1. Cs2GeCl6 [Fm-3m], Ba on Cs's site: r2SCAN+rVV10 with HSE06 band edges (remark: further charges may be stable) unpaired electrons (charge +1) 0.00, unpaired electrons (charge 0) 1
2. CaMg(AsO₄)F [No. 15], Si_{As} defect, in the growth that favours it most: r2SCAN with HSE06 band edges (remark: further charges may be stable) formation energy with Fermi level in mid gap 0.28 eV
3. Sr₃ZnPdO₆ [No. 167], N_{O} defect, in the growth that favours it most: r2SCAN with HSE06 band edges formation energy with Fermi level at valence band top (charge +2) 2.37 eV, formation energy with Fermi level at valence band top (charge +1) 3.08 eV, formation energy with Fermi level at valence band top (charge 0) 4.20 eV, formation energy with Fermi level at valence band top (charge -1) 6.35 eV
4. Ba₀.₆₅Ca₀.₃₅MoO₄ [No. 88], random solid solution: r2SCAN mixing energy 21.3 meV/atom, interaction parameter 0.561 eV per shared site, density 4.73 g/cm³, volume above Vegard's law 0.3 %